{"compound": "wurtzite AlN", "system": "hafnium at the aluminum position neighboring magnesium at the aluminum position, charge +1, spin 1/2, about Cs symmetry, nucleus: N with 4 Al at 1.89 to 1.90 Å, 2.89 Å from the atom with the most spin, mean of 2 alike", "method": "PBEsol on HSE06 geometries", "isotropic part of the nitrogen-14 hyperfine tensor [MHz]": 1.44, "¹⁴N anisotropic hyperfine constant b (A∥ = a + 2b) [MHz]": 3.11, "quadrupolar coupling constant CQ for nitrogen-14 [MHz]": 0.38, "∫(ρ↑ − ρ↓) dV over the atom's Voronoi cell [electrons]": 0.060}
{"compound": "wurtzite GaN", "space_group": "P63mc", "system": "magnesium at the gallium position neighboring a fluorine interstitial, charge -1, spin 1/2, about Cs symmetry, nucleus: N with 4 Ga at 1.94 to 1.96 Å, 2.77 Å from the atom with the most spin", "method": "r2SCAN on HSE06 geometries", "remark": "in a test radical the isotropic part was over 25% off the all-electron value", "isotropic part of the nitrogen-14 hyperfine tensor [MHz]": 15.1, "¹⁴N anisotropic hyperfine constant b (A∥ = a + 2b) [MHz]": 4.39}
{"compound": "c-BN", "system": "carbon at the nitrogen position neighboring a nitrogen vacancy, charge -1, spin 1/2, about Cs symmetry, nucleus: N with 4 B at 1.53 to 1.58 Å, 4.01 Å from the atom with the most spin, mean of 2 alike", "method": "r2SCAN on HSE06 geometries", "remark": "in a test radical the isotropic part was over 25% off the all-electron value", "isotropic part of the nitrogen-14 hyperfine tensor [MHz]": 10.8, "¹⁴N anisotropic hyperfine constant b (A∥ = a + 2b) [MHz]": 1.06}